Simulation summary

crystal, case, theory, remark, thermochemical threshold at 0 K [eV]
gas-phase dissociative ionization e⁻ + CrCp(CO)(NO) → Cr(CO)(NO)⁺ + Cp + 2 e⁻, -, ωB97M-V//ωB97X-D3(BJ), not checked against measurements; spin-contaminated, 10.59
gas-phase dissociative electron attachment e⁻ + V(NtBu)I3 → V(NtBu)I2⁻ + I, -, ωB97M-V//ωB97X-D3(BJ), not checked against measurements; far from the other functionals; the double hybrid and the other functionals disagree, -0.92
gas-phase dissociative ionization e⁻ + ZrCl3(hfac) → ZrCl3⁺ + hfac + 2 e⁻, hfac: hexafluoroacetylacetonato, ωB97M-V//ωB97X-D3(BJ), not checked against measurements, 12.95
gas-phase dissociative ionization e⁻ + Co(EtCp)F → CoF⁺ + EtCp + 2 e⁻, -, PBE0-D3(BJ)//ωB97X-D3(BJ), not checked against measurements, 12.14